{"compound": "hexagonal AuCoS2", "space_group": "P63/mmc", "method": "PET-MAD-S 1.6 (machine-learned potential)", "cell volume per atom [A^3/atom]": 16.6}
{"compound": "rhombohedral Ga7P2As3Sb2", "space_group": "R3m", "method": "PET-MAD-S 1.6 (machine-learned potential)", "cell volume per atom [A^3/atom]": 23.7}
{"compound": "monoclinic ordered Mg0.25Zn0.75S0.5Te0.5", "space_group": "C2", "system": "+1.6% strain applied along the [100] axis", "method": "PET-OMat-S (machine-learned potential)", "cell volume per atom [A^3/atom]": 25.5}
{"compound": "tetragonal BaPdGe3", "space_group": "I4mm", "system": "pressurized to 1 GPa", "method": "SCAN", "cell volume per atom [A^3/atom]": 21.2}
{"compound": "InAlN2", "space_group": "P-4m2", "system": "at 6 GPa", "method": "DFT (PBEsol)", "cell volume per atom [A^3/atom]": 12.3}
{"compound": "tetragonal K2SF4Cl2", "space_group": "I4/m", "method": "r2SCAN meta-GGA", "cell volume per atom [A^3/atom]": 21.2}
{"compound": "YZn2Ga2", "space_group": "I4/mmm", "method": "AM05", "cell volume per atom [A^3/atom]": 17.6}
{"compound": "monoclinic Sn7Ge6PbSi2", "space_group": "Pm", "method": "DFT (PBEsol)", "cell volume per atom [A^3/atom]": 28.4}
{"compound": "orthorhombic Cd2HgSSe2", "space_group": "Cmc21", "method": "WC", "cell volume per atom [A^3/atom]": 27.4}
{"compound": "cubic NbRuCu4", "space_group": "F-43m", "method": "MACE-MPA-0 (machine-learned potential)", "cell volume per atom [A^3/atom]": 13.0}
{"compound": "hexagonal La2Pd2GeAs", "space_group": "P-6m2", "method": "r2SCAN meta-GGA", "cell volume per atom [A^3/atom]": 22.8}
{"compound": "InGa3AlP5", "space_group": "R3m", "method": "rev-vdW-DF2", "cell volume per atom [A^3/atom]": 21.9}
{"compound": "trigonal Hf2As2Se", "space_group": "P-3m1", "method": "DFT (PBEsol)", "cell volume per atom [A^3/atom]": 21.4}
{"compound": "cubic Nb6IrNi", "space_group": "Pm-3", "method": "HSE06 hybrid DFT", "cell volume per atom [A^3/atom]": 16.5}
{"compound": "monoclinic SrZrP2O8", "space_group": "C2/m", "method": "SevenNet-l3i5 (machine-learned potential)", "cell volume per atom [A^3/atom]": 14.6}
{"compound": "monoclinic Rb5HBr3F", "space_group": "Cm", "method": "DFT (PBEsol)", "cell volume per atom [A^3/atom]": 33.8}